{"compound": "AgS2", "space_group": "Fmmm, orthorhombic", "system": "ultrathin sheet, 1 layer", "method": "r2SCAN+D3(BJ)", "electron affinity [eV]": 5.11}
{"compound": "SrCa4S5", "space_group": "C2/m, monoclinic", "system": "(010) facet, 8.1 Å film", "method": "r2SCAN+D3(BJ)", "electron affinity [eV]": 1.86}
{"compound": "Mg2AgAlSe4", "space_group": "I-42m", "system": "(100) surface, 8.9 Å film", "method": "r²SCAN", "electron affinity [eV]": 4.50}
{"compound": "YScCu2O4", "space_group": "P-3m1, trigonal", "system": "(11-20) facet, 6.7 Å film", "method": "r²SCAN", "electron affinity [eV]": 1.68}
{"compound": "RbSrCl2Br", "space_group": "P4/mbm", "system": "(100) surface, 11.4 Å film", "method": "sX-LDA", "electron affinity [eV]": 2.47}
{"compound": "CoAlF6", "space_group": "R-3, rhombohedral", "system": "(10-10) facet, 7.2 Å film", "method": "HSE06", "electron affinity [eV]": 7.64}
{"compound": "CsKPdH4", "space_group": "I-4m2, tetragonal", "system": "(100) facet, 15.2 Å film", "method": "HISS+SOC", "electron affinity [eV]": 1.57}
{"compound": "CaBiO2Cl", "space_group": "P21/m", "system": "(010) surface, 6.1 Å film", "method": "r²SCAN", "electron affinity [eV]": 1.99}
{"compound": "Al3As2Sb", "space_group": "Pmn2_1, orthorhombic", "system": "(100) facet, 12.4 Å film", "method": "LDA", "electron affinity [eV]": 4.34}
{"compound": "alpha-SrUO4", "system": "(11-20) facet, 7.8 Å film", "method": "HISS", "electron affinity [eV]": 1.76}
{"compound": "Mo5S3Se7", "space_group": "Cm, monoclinic", "system": "ultrathin sheet, 2 layers", "method": "rVV10", "remark": "doubtful", "electron affinity [eV]": 4.30}
{"compound": "KOsF6", "space_group": "R-3, rhombohedral", "system": "(11-20) facet, 3.8 Å film", "method": "HSE06", "electron affinity [eV]": 5.17}
{"compound": "CdSbI", "space_group": "P2_1/m, monoclinic", "system": "ultrathin sheet, 2 layers", "method": "rVV10", "electron affinity [eV]": 5.08}
{"compound": "GeAs2", "system": "ultrathin sheet", "method": "WC", "electron affinity [eV]": 4.02}
{"compound": "Sb2OSSe", "space_group": "C2/m, monoclinic", "system": "ultrathin sheet, 2 layers", "method": "r2SCAN+D3(BJ)-ATM", "electron affinity [eV]": 3.57}
{"compound": "BaTiNiAs2", "system": "(100)-cut slab, about 12 Å thick", "method": "HSE06", "remark": "doubtful", "electron affinity [eV]": 3.25}
{"compound": "Al3BP3As", "space_group": "Pmm2, orthorhombic", "system": "(010) facet, 9.3 Å film", "method": "N12-SX", "electron affinity [eV]": 4.57}
{"compound": "Cu2InAlTe4", "space_group": "I-42m, tetragonal", "system": "(100) facet, 12.2 Å film", "method": "r²SCAN", "electron affinity [eV]": 3.94}
{"compound": "NaAuC2", "space_group": "P4/mmm", "system": "(110) surface, 5.3 Å film", "method": "GGA-PBEsol", "electron affinity [eV]": 3.60}
{"compound": "ScTeI", "system": "sheet", "method": "HISS", "electron affinity [eV]": 3.99}
{"compound": "InGaNAs", "space_group": "Pmc2_1, orthorhombic", "system": "(110) facet, 6.6 Å film", "method": "r²SCAN", "electron affinity [eV]": 4.16}
{"compound": "NbSe2I2", "system": "neutral selenium-site vacancy (site 1 of 2) in a sheet, 30-atom cell", "method": "GGA-PBEsol", "remark": "doubtful", "electron affinity [eV]": 4.09}
{"compound": "Ag3AuS2", "space_group": "Ibam, orthorhombic", "system": "(010) facet, 12.7 Å film", "method": "GGA-PBEsol", "electron affinity [eV]": 3.96}
{"compound": "Ra2MgF6", "space_group": "I4/mmm, tetragonal", "system": "(100) facet, 8.2 Å film", "method": "HSE12", "electron affinity [eV]": 1.20}